Simulation summary

SrBi2O4 (space group R-3m), +1.5% uniaxial strain along [11-20] by HSE06+D3(BJ) → calculated energy gap 3.14 eV
diphosphorus trisulfide (P₂S₃) (space group Pnma, #62) by r²SCAN+D4 (remark: doubtful: it includes the strain energy of another functional's geometry) → ΔE_f -0.09 eV atom⁻¹ [experiment: P2S3 (phase not stated): formation enthalpy -19.2 kcal/mol (relative to white phosphorus)]
ordered Sr₀.₅Ca₀.₅O₂ (space group C2, #5), -3% biaxial strain in the (001) plane by DFT-PBEsol → calculated minimum direct band gap 3.365 eV
ordered VW₀.₅Mo₀.₅ (space group Fm-3m, #225), at 1.5 GPa by HSEsol → density of states N(E) averaged over approximately E_F ± 0.2 eV 0.589 states/eV per atom, Fermi-surface average of v_F 7.450 10⁵ m/s
Pd₇In (space group I4/mmm, #139), +2% uniaxial strain along [100] by GFN1-xTB (tight binding) (remark: without LO-TO splitting) → top zone-centre optical mode 186 cm^-1
Hf₂V₃Mn (space group R-3m, #166) by PET-OMat-S (machine-learned potential) → second-order elastic constant C44 41.41 GPa, ν_H 0.367, polycrystalline P-wave velocity 4.641 km/s, transverse elastic wave velocity in the polycrystal 2.128 km/s, Debye temperature from elastic constants 285.0 K
Na₅HBr₃F (space group Cm, #8) by DFT-r2SCAN → ΔE_f -1.70 eV atom⁻¹
MgHfCu₄ (space group F-43m, #216) by DFT-r2SCAN (remark: without LO-TO splitting) → top zone-centre optical mode 317 cm^-1